{"compound": "C2/m β-Ga2O3 with 1.67% Zr substitution on the Ga sublattice (6.3×10²⁰ dopants/cm³)", "system": "periodic array of neutral dopants, site beside 6 O, at the undoped r2SCAN lattice, no spin-orbit coupling", "method": "TASK on r²SCAN geometries", "remark": "not checked against measurements", "avg. energy of the Zr d level in the CB (vs. VBM) [eV]": 5.78, "E_min − E_VBM for the Zr d level in the conduction band [eV]": 5.49, "high-energy edge of the zirconium d level in the conduction band, measured from the top of the valence band [eV]": 5.98, "filling factor of the Zr d level inside the conduction band (CB) [%]": 0.0, "Zr-projected weight of the Zr d resonance in the conduction band [%]": 70}